Calculated properties

CrAlB₃ (chromium aluminum boride) (#8), (010) face, thickness t = 4.4 Å
functional: DFT-LDA
remark: doubtful
work function Φ: 4.32 eV

TiNbB₂ (titanium niobium boride) (#38), (010) face, thickness t = 6.5 Å
functional: DFT (PBEsol)
work function Φ: 3.96 eV

B32 NaTl, (001) face, thickness t = 17.3 Å
functional: r²SCAN+SOC
work function Φ: 3.00 eV

CoNiSi4 (R-3m), (11-20) surface, 5.7 Å film
functional: DFT (PBEsol)
work function Φ: 4.94 eV

W₆C₅ (tungsten carbide) (#12), (010) face, thickness t = 9.1 Å
functional: r²SCAN+rVV10
work function Φ: 4.77 eV

W2MoSi6 (Fmmm), (100) surface, 9.1 Å film
functional: DFT (PBEsol)
work function Φ: 4.40 eV

Zr₂S₂TeSe, free-standing 2D crystal
functional: DFT (PBE)
work function Φ: 4.99 eV

Heusler MnNi2Sb (Fm-3m), (110) surface, 6.3 Å film
functional: RPBE
work function Φ: 4.11 eV

intermetallic AuZn (#194), (10-10) face, thickness t = 10.2 Å
functional: DFT (PBEsol)
work function Φ: 4.30 eV

TiVTe₄ (titanium vanadium telluride) (#10), free-standing 2D crystal, 2 layers thick
functional: HSE06 hybrid DFT
remark: doubtful: this k-mesh is coarse for a metal
work function Φ: 5.13 eV

FeB-type HfSi, (010) face, thickness t = 3.8 Å
functional: rev-vdW-DF2
remark: doubtful
work function Φ: 4.36 eV

B20 PtAl, (001) face, thickness t = 7.4 Å
functional: WC
work function Φ: 4.65 eV

Cr3S4-type Co₃Se₄, (001) face, thickness t = 15.8 Å
functional: DFT (PBEsol)
work function Φ: 5.06 eV

intermetallic Au₃CuIn₂ (#99), (110) face, thickness t = 10.0 Å
functional: r²SCAN+D4
work function Φ: 4.59 eV

CaB₆ (calcium boride) (#221), (110) face, thickness t = 11.7 Å
functional: DFT-LDA
work function Φ: 5.24 eV
observed: CaB6 (Pm-3m): work function = 2.9 eV (effective Richardson value, thermionic emission)

Ti₂VSnS₄Se₄, free-standing 2D crystal
functional: DFT (PBE)
work function Φ: 5.58 eV